DFT results

| compound | symmetry | system | theory | remark | result |
|---|---|---|---|---|---|
| tetragonal SrAu₂Ga₂ | P4/nmm, tetragonal | - | HSE06 | - | calculated band gap 0.00 eV |
| HfTiS2Se2 | P-3m1 | -1% biaxial strain in the (0001) plane | rev-vdW-DF2 | - | volume 21.3 Å³ per atom |
| tetragonal Pt₄Mn₃Fe | I4/mmm, tetragonal | in the Ni₄Mn₃Fe lattice | PBEsol | - | elastic constant C13 427.7 GPa; elastic constant C33 582.9 GPa; elastic constant C44 294.4 GPa; largest spin moment on one atom 2.312 μB; Poisson's ratio (Hill average) 0.347; longitudinal speed of sound in a polycrystal 6.276 km/s |
| tetragonal Ga₅PAs₂Sb₂ | I4̄m2, tetragonal | - | PBEsol | - | lowest optical phonon at the zone centre (negative if imaginary) 49.07 cm⁻¹ |
| monoclinic CrBr₂ (chromium(II) bromide) | C2/m, monoclinic | - | PBEsol+SOC | - | net magnetic moment 0.00 μB per atom |
| monoclinic Rb₂Na₂Li₂SbP | Pm, monoclinic | - | B1WC | - | calculated smallest direct gap 1.528 eV; median energy of the optical transitions 3.583 eV |
| orthorhombic Ta₄IrRhCo₂ | Amm2, orthorhombic | - | PBEsol | - | density of states within about 0.2 eV of the Fermi level 0.935 states/eV per atom |
| orthorhombic ScIn₃AlN₅ | Imm2, orthorhombic | - | HSE06 | - | formation energy -0.54 eV per atom |
| trigonal Cr₂Fe | P3̄m1, trigonal | - | MVS | - | net magnetic moment 0.90 μB per atom |
| cytosine monohydrate (C₄H₇N₃O₂) | P2₁/c, monoclinic | - | rMS-RPBEl | - | hole mass (harmonic mean over directions) 5.252 m_e |
| tetragonal Ta₇TiAu₄ | I4mm, tetragonal | - | PET-OMat-S (machine-learned potential) | - | volume 17.8 Å³ per atom |
| monoclinic Cd₆SnS₃Se₄ | Cm, monoclinic | -2% isotropic strain within the (001) plane | r2SCAN | - | lattice constant a 16.98 Å; lattice constant b 3.916 Å; lattice constant c 9.904 Å; density 6.521 g/cm³; mean distance to the nearest neighbour 2.722 Å; shortest distance from Se to its first shell of neighbours 2.702 Å |
| monoclinic Bi₂AsSe₂ | C2/m, monoclinic | - | r2SCAN+D3(BJ) | - | volume 27.7 Å³ per atom |
| monoclinic Cu₂GeSn₃O₆ | Cm, monoclinic | - | HSE06 | - | mean distance from the Cu site to its 4 nearest neighbours 2.263 Å |
| tetragonal La₂PdHgSb₂O₂ | P4̄m2, tetragonal | - | MS-PBEl | - | calculated band gap 0.00 eV |
| tetragonal BaSb₄O₆ | P4/mmm, tetragonal | - | vdW-DF3-opt2 | - | density of states within about 0.4 eV of the Fermi level 0.145 states/eV per atom |
| tetragonal SrO₂ (strontium peroxide) | I4/mmm, tetragonal | -1% strain applied along the [100] axis | OFR2 | - | calculated band gap 2.87 eV |
| cubic PdFe₁₅ | Pm3̄m, cubic | - | PBEsol+DMFT | - | calculated band gap 0.00 eV |
| cubic Ba₂IrZnO₆ | Fm3̄m, cubic | - | PBEsol | - | density of states within about 0.2 eV of the Fermi level 0.395 states/eV per atom; spin polarisation near the Fermi level 34.38 %; shear modulus (Hill average) 61.75 GPa; Young's modulus (Hill average) 161.8 GPa; elastic constant C11 201.9 GPa; elastic constant C12 111.8 GPa |
| Pt2Cu3Au3 | Pm | Pm order with 43% unlike pairs | r2SCAN | - | reflectance at 589 nm 67.75 %; refractive index at 589 nm 1.832; extinction coefficient at 589 nm 3.834; extinction coefficient at 193 nm 1.592 |
| orthorhombic Hf₂FeSi | Cmcm, orthorhombic | - | HSE06 | doubtful: it relaxed to a cell whose proportions differ from the given one's by over 8% | density of states within about 0.2 eV of the Fermi level 0.348 states/eV per atom; spin polarisation near the Fermi level 7.11 %; largest spin moment on one atom 2.450 μB |
| AuAlS2 | P42/m | - | TASK | - | mean electron effective mass 0.70 electron masses |
| CrCo2Zn3 | Cmmm | - | PBEsol | - | calculated band gap 0.00 eV |
| Sc4TiCd5 | P4/mmm | -1% biaxial strain in the (110) plane | PBEsol | - | density of states within about 0.2 eV of the Fermi level 1.097 states/eV per atom; spin polarisation near the Fermi level -2.79 %; largest spin moment on one atom 0.377 μB; energy relative to the unstrained cell 2.259 meV/atom; mean in-plane stress, positive in tension -1.777 GPa |
| Pd3C | P6322 | - | r2SCAN | doubtful: two programs disagree under PBEsol | refractive index at 589 nm 2.552; refractive index at 193 nm 1.421 |
| monoclinic SnGe₅Se₁₂ | C2, monoclinic | +2% strain along [100], no Poisson relaxation | MACE-MPA-0+D3(BJ) (machine-learned potential) | - | energy relative to the unstrained cell 1.480 meV/atom; uniaxial stress, positive in tension 0.817 GPa |
| orthorhombic Ba₃ZnO₄ | Amm2, orthorhombic | - | PBEsol | - | lowest optical phonon at the zone centre (negative if imaginary) -88.84 cm⁻¹; mean electronic relative permittivity 4.112; long-wavelength refractive index (mean over directions) 2.028 |
| trigonal TiSn₂O₆ | P312, trigonal | - | PBEsol | doubtful: a label or description may not fit the structure that was computed | energy relative to the P-31m order with 67% unlike pairs -45.52 meV/atom |
| Li5Ge | R32 | - | MACE-MPA-0 (machine-learned potential) | doubtful: the cell is unstable against strain in DFT | elastic constant C44 12.62 GPa; Poisson's ratio (Hill average) 0.344 |
| tetragonal Nb₂Co₃Al₃ | P4mm, tetragonal | - | MACE-MPA-0 (machine-learned potential) | - | formation energy -0.26 eV per atom |
| ZrFeRhTl | F-43m | - | RPA@r2SCAN | - | formation energy -0.22 eV per atom |
| monoclinic FeCo₃Pd | P2₁/m, monoclinic | - | MACE-MPA-0 (machine-learned potential) | without LO-TO splitting | highest zone-center phonon frequency 217 cm⁻¹ |